| compound | symmetry | system | functional | remark | result |
|---|---|---|---|---|---|
| Ga₄TeSeS₂ | - | 2D slab | LDA | doubtful | electron affinity χ 4.15 eV |
| orthorhombic Ag₁₀LaSr | Pmmm | neutral V_Ag center (site 2 of 5), 24-atom simulation cell | HSE06 | - | electronic DOS in a window of about ±0.4 eV centered on the Fermi energy 0.400 states/eV per atom |